Computed values

## N diffusion along the Σ5 (001) twist grain boundary in fcc Rh
RPBE results
remark: the same calculation in r2SCAN missed its lab check
activation energy including any defect formation (along [310]): 1.10 eV
activation energy including any defect formation (along [-130]): 0.94 eV
activation energy in the easiest direction minus the bulk's: -0.19 eV
activation energy in the easiest direction minus the bulk's, plus the segregation energy: -1.12 eV

## intergranular diffusion of Mg along the Σ5 (310)[001] symmetrical tilt boundary in fcc Cu
GGA-PBEsol results
remark: the same calculation in r2SCAN missed its lab check
activation energy including any defect formation (along [1-30]): 1.77 eV